DFT results

PBE gives a gallium-on-germanium substitution (Ga_Ge) (site 2 of 2) in CGe2Si5 in No. 160 (1 in 8) an electronic DOS in a window of about ±0.4 eV centered on the Fermi energy of 0.126 states/eV per atom.